Calculated properties

crystal  space group  case  functional  remark  defect formation energy [eV]
AsB2Nb5  Fmmm, orthorhombic  neutral H at an interstitial site (H_i), 32-atom cell, from the pure elements  HSE06  doubtful: it includes the strain energy of another functional's geometry  -0.59
C2NbV2  R-3m, rhombohedral  neutral C vacancy (Vac_C), 35-atom cell, from the pure elements  MACE-MPA-0 (machine-learned potential)  -  1.66
MoTi4  P-1, triclinic  neutral Ti-on-Mo antisite (TiMo), 30-atom cell, Ti-rich  r²SCAN+SOC  doubtful: it includes the strain energy of another functional's geometry  0.30
Au3Pt2Y3  P31m, trigonal  neutral interstitial Au (Au_i), 24-atom cell, from the pure elements  PBEsol  -  -0.08
Co2HfP2  P-3m1, trigonal  neutral N at an interstitial site (N_i), 30-atom cell, from the pure elements  r²SCAN+rVV10  -  1.14
ZnIn2SnO6  R3  neutral Zn-on-In antisite (site 1 of 2), 40-atom cell, from the pure elements  HSE06  doubtful: it includes the strain energy of another functional's geometry  3.21
C2SiZr  P3m1, trigonal  neutral Li at an interstitial site (Li_i), 36-atom cell, from the pure elements  PET-OMat-S (machine-learned potential)  -  -0.13
Ta13W3  Amm2, orthorhombic  neutral W vacancy (VW) (next to 7 Ta and 1 W), 32-atom cell, W-rich  HSE06  doubtful: it includes the strain energy of another functional's geometry  3.42
FeGa2Mn  P4/mmm, tetragonal  neutral Ga-on-Mn antisite (GaMn), 32-atom cell, from the pure elements  r2SCAN  -  1.26
Ga2MnS2Se2  P1, triclinic  neutral Se vacancy (VSe) (site 1 of 2), 35-atom cell, from the pure elements  PBEsol  -  2.51
Ag6InSn  P-6m2, hexagonal  neutral Sn-on-Ag antisite (SnAg) (site 1 of 2), 24-atom cell, from the pure elements  optB86b-vdW  doubtful: it includes the strain energy of another functional's geometry  0.52
Cd2MgSe6Zn3  P3m1, trigonal  neutral Se vacancy (VSe) (site 2 of 6), 36-atom cell, from the pure elements  r2SCAN  -  2.56
In2Ga2Al3Sb7  P1  neutral In vacancy (site 1 of 2), 28-atom cell, from the pure elements  HSE06  doubtful: it includes the strain energy of another functional's geometry  3.27
La8Sb5Te  I-4, tetragonal  neutral Sb vacancy (VSb) (site 2 of 2), 28-atom cell, from the pure elements  HSE06  doubtful: it includes the strain energy of another functional's geometry  4.10
CuGa2Rh4Zn  P4/mmm, tetragonal  neutral Zn-on-Rh antisite (ZnRh), 32-atom cell, from the pure elements  r²SCAN+D3(BJ)-ATM  -  0.45
HfPt3S2Se6  Cm, monoclinic  neutral Se-on-S antisite (SeS) (next to 1 Hf and 2 Pt), 24-atom cell, from the pure elements  PET-MAD-S 1.6+D3(BJ) (machine-learned potential)  -  0.27
CaCu6Pd6  C2/m, monoclinic  neutral Cu vacancy (VCu) (site 2 of 2), 26-atom cell, from the pure elements  PBEsol  -  1.36
Ca3Ga4Al2  C2/m  neutral O interstitial, 27-atom cell, from the pure elements  SevenNet-0 (machine-learned potential)  -  -3.93
MnNiO8Se2  P-3m1, trigonal  neutral Se vacancy (VSe), 36-atom cell, from the pure elements  r2SCAN  not the ground state; doubtful  7.81
BaMg2AgIn  I4mm  neutral Mg vacancy, 45-atom cell, from the pure elements  SevenNet-l3i5 (machine-learned potential)  -  0.77
cubic KO3Ta  -  neutral H at an interstitial site (H_i), 40-atom cell, from the pure elements  PBEsol  doubtful  0.99
As3Rh6SiSr  P-6m2, hexagonal  neutral As vacancy (VAs), 33-atom cell, from the pure elements  HSE06  doubtful: it includes the strain energy of another functional's geometry  2.95
Ba3PoSe2  P-3m1, trigonal  neutral Se-on-Po antisite (SePo), 24-atom cell, from the pure elements  HSE06  doubtful: it includes the strain energy of another functional's geometry  -0.88
Al2CoNi3  P4mm, tetragonal  neutral Ni vacancy (VNi) (site 2 of 3), 24-atom cell, from the pure elements  PBEsol  -  1.11